Computed values

DFT-HSE06 gives MgTiWO<sub>6</sub> [P3] a theoretical minimum vertical gap between the valence and conduction bands of 4.28 eV and a theoretical E<sub>g</sub> (with SOC) of 4.11 eV.
r2SCAN+rVV10 gives CoIn2Te4 [P3m1] a theoretical minimum vertical gap between the valence and conduction bands of 0.32 eV.
DFT-HSE06 gives boron oxyfluoride [Pnma] a theoretical minimum vertical gap between the valence and conduction bands of 8.91 eV.
DFT-HSE06 gives KBe<sub>4</sub>P<sub>3</sub> [P4/mmm] a theoretical minimum vertical gap between the valence and conduction bands of 1.65 eV.
DFT-r2SCAN predicts that BaYCuO3 [P63/mmc] has a theoretical minimum vertical gap between the valence and conduction bands of 1.77 eV.
DFT-HSE06 predicts that MgBe<sub>4</sub>O<sub>5</sub> [R3m] has a theoretical minimum vertical gap between the valence and conduction bands of 6.20 eV.
DFT-HSE06 predicts that Ba<sub>6</sub>Y<sub>2</sub>Al<sub>4</sub>O<sub>15</sub> [C2] has a theoretical minimum vertical gap between the valence and conduction bands of 5.63 eV.
HSEsol gives ordered CsSn<sub>0.5</sub>Ge<sub>0.5</sub>Cl<sub>3</sub> [R3m] a theoretical minimum vertical gap between the valence and conduction bands of 2.37 eV and a crystallographic density D<sub>x</sub> of 3.39 g/cm3.
DFT-r2SCAN gives Ba<sub>2</sub>HfNbTe<sub>6</sub> [P-1] a theoretical minimum vertical gap between the valence and conduction bands of 0.38 eV.
DFT-HSE06 gives Ba<sub>4</sub>As<sub>2</sub>Te [I-42d] a theoretical minimum vertical gap between the valence and conduction bands of 1.76 eV.
DFT-HSE06 predicts that La<sub>2</sub>Pd<sub>2</sub>O<sub>7</sub> [Fd-3m] has a theoretical minimum vertical gap between the valence and conduction bands of 2.53 eV and a theoretical E<sub>g</sub> (with SOC) of 2.03 eV.
DFT-HSE06 predicts that Zn<sub>2</sub>InAsN<sub>4</sub> [Pmn2<sub>1</sub>] has a theoretical minimum vertical gap between the valence and conduction bands of 2.28 eV.
DFT-HSE06 gives BeAl<sub>2</sub>GeO<sub>6</sub> [Pnma] (no spin) a theoretical minimum vertical gap between the valence and conduction bands of 6.24 eV and a crystallographic density D<sub>x</sub> of 4.56 g/cm3.
r2SCAN+rVV10 predicts that BaMg<sub>5</sub>Bi<sub>4</sub> [P-3m1] has a theoretical minimum vertical gap between the valence and conduction bands of 0.67 eV.
DFT-HSE06 predicts that Cr<sub>3</sub>Se<sub>4</sub> [R-3] has a theoretical minimum vertical gap between the valence and conduction bands of 1.66 eV and a theoretical E<sub>g</sub> (with SOC) of 1.37 eV.
DFT-HSE06 predicts that Na<sub>6</sub>Li<sub>2</sub>Co<sub>5</sub>MnW<sub>6</sub>O<sub>28</sub> [Cm] has a theoretical minimum vertical gap between the valence and conduction bands of 2.52 eV, a crystallographic density D<sub>x</sub> of 5.23 g/cm3 and a ΔE vs. competing phases of 75 meV per atom.
DFT-HSE06 gives P2O5 [Pmn21] a theoretical minimum vertical gap between the valence and conduction bands of 7.31 eV.
r2SCAN+U gives FeVO4 [Cc] a theoretical minimum vertical gap between the valence and conduction bands of 2.09 eV. Experimentally, FeVO4 (phase I, P-1) has a band gap of 2.1 eV.
r2SCAN+rVV10 predicts that BiAsS<sub>3</sub> [P1] has a theoretical minimum vertical gap between the valence and conduction bands of 1.69 eV.
DFT-HSE06 gives Na<sub>6</sub>WO<sub>6</sub> [R-3] a theoretical minimum vertical gap between the valence and conduction bands of 4.51 eV and a theoretical E<sub>g</sub> (with SOC) of 4.47 eV.
DFT-r2SCAN predicts that CuHfVO<sub>5</sub> [P1] has a theoretical minimum vertical gap between the valence and conduction bands of 0.63 eV.
DFT-r2SCAN gives Cu<sub>2</sub>TiO<sub>4</sub> [P-1] a theoretical minimum vertical gap between the valence and conduction bands of 0.82 eV.
DFT-HSE06 gives HgGaTeI3 [P1] a theoretical minimum vertical gap between the valence and conduction bands of 2.06 eV and a theoretical E<sub>g</sub> (with SOC) of 1.91 eV.
DFT-r2SCAN predicts that Cu2PtZrO5 [C2] has a theoretical minimum vertical gap between the valence and conduction bands of 1.33 eV.